First-principles data

PET-OMat-S (machine-learned potential) predicts that Zn₂ZrTiO₆ [C2/m] has a mean atomic volume of 12.8 A^3/atom.
GGA-PBE predicts that Nb2CrSi6 [C222] has a ρ_calc of 5.403 g cm⁻³, a mean nearest-neighbour distance of 2.519 Å, a cell parameter a of 4.662 Å, a unit cell dimension b of 8.240 Å, a cell length c of 6.501 Å and a mean distance d_avg of the 10 nearest atoms from the Nb site of 2.674 Å.
GGA-PBEsol predicts that Sc2InAlN4 [I-4m2] (+0.8% biaxial strain in the (100) plane) has a cell length c of 8.813 Å, a ρ_calc of 5.395 g cm⁻³, a mean nearest-neighbour distance of 2.138 Å, a shortest In nearest-neighbour distance of 2.230 Å, a maximum first-shell bond length around indium of 2.261 Å and a relative change in the (100) interplanar spacing of -0.625 %.
GGA-PBE gives HfZr₃C₄ [C2/m] (+1.5% isotropic strain within the (010) plane) a theoretical Eg of 0.00 eV.
LDA predicts that Zn4Ta2O9 [P-3c1] has a directional harmonic mean hole mass ⟨1/mh*⟩⁻¹ of 1.461 m₀.
In experiments on KBr (Fm-3m), the band gap is 7.4 eV (rock salt, mostly low-temperature values). PBE+SOC predicts that rock-salt KBr [Fm3̄m] has a theoretical Eg^dir of 4.271 eV.
Measurements on AlN (P63mc) find a bulk modulus of 205 GPa. GGA-PBEsol predicts that wurtzite AlN has a bulk modulus B of 201 GPa.
LAK predicts that La2BiAlO6 [P4/mmm] has a formation enthalpy of -2.62 eV per atom.
r²SCAN predicts that Sc3InN4 [P21/m] (+1.5% uniaxial strain along [100]) has a directional harmonic mean hole mass ⟨1/mh*⟩⁻¹ of 0.644 m₀, an energy difference ΔE with respect to the unstrained lattice of 2.614 meV per atom and a σ_uniaxial (tensile > 0) of 4.985 GPa.
PBE+D3(BJ) gives W2MoReS8 [Cm] (-1% biaxial strain in the (100) plane) a mean atomic volume of 17.0 A^3/atom.
revTPSS predicts that Zn₅Se₄Te [I4̄m2] (sheared by +1.5% between the [110] and [001] axes) has a theoretical Eg^dir of 1.214 eV.
PET-OMAD-S (machine-learned potential) predicts that LiAg3 [I4/mmm] has a mean atomic volume of 16.0 A^3/atom.